Calculated properties

amorphous indium-zinc oxide (1:5 In:Zn), Zn atom (bonded to 4 O at 1.95 to 2.10 Å), melt-quench model no. 1, without defects; HSE06 on r²SCAN geometries (remark: such values missed their lab check; a learned potential made the glass); ⁶⁷Zn NQCC (C_Q) 29.6 MHz